DFT results

Formula	Space group	Theory	Calculated direct gap Eg^dir [eV]	observed
InF3	R-3c, #167	HSE06 hybrid DFT	6.48	band gap = 8.2 eV